{"formula": "Hf2SrBaO6", "sg": "Pmm2, no. 25", "case": "uniaxially strained by +2.4% along [001]", "xc": "DFT (PBE)", "largest Ba–ligand distance in the first coordination shell [Å]": 3.069, "average transverse strain [%]": -0.565}
{"formula": "BST 50/50", "sg": "Amm2, no. 38", "xc": "DFT (PBE)", "largest Ba–ligand distance in the first coordination shell [Å]": 2.924}
{"formula": "Zr2PbBaO6", "sg": "Pmm2, no. 25", "case": "-3% equibiaxial strain in (001)", "xc": "DFT (PBEsol)", "largest Ba–ligand distance in the first coordination shell [Å]": 3.265, "lattice strain perpendicular to the (001) planes [%]": 3.662}
{"formula": "BaNi2GeAs", "sg": "C2/m", "case": "+2% uniaxial strain along [010]", "xc": "DFT (PBEsol)", "largest Ba–ligand distance in the first coordination shell [Å]": 3.749, "average transverse strain [%]": -0.606}
{"formula": "perovskite barium zirconium trisulfide", "sg": "Pnma, no. 62", "case": "+1% equibiaxial strain in (100)", "xc": "r2SCAN meta-GGA", "largest Ba–ligand distance in the first coordination shell [Å]": 3.349, "lattice strain perpendicular to the (100) planes [%]": -1.241}
{"formula": "Zr2SrBaO6", "sg": "Imm2, no. 44", "case": "-2% equibiaxial strain in (010)", "xc": "DFT (PBEsol)", "largest Ba–ligand distance in the first coordination shell [Å]": 3.148, "lattice strain perpendicular to the (010) planes [%]": 1.256}
{"formula": "Nb2FeAlBa4O12", "sg": "Amm2, no. 38", "case": "+4.5% [010] uniaxial strain, lateral dimensions fixed", "xc": "DFT (PBE)", "remark": "doubtful", "largest Ba–ligand distance in the first coordination shell [Å]": 3.085}
{"formula": "orthorhombic barium dibromide", "xc": "DFT (PBEsol)", "largest Ba–ligand distance in the first coordination shell [Å]": 3.704}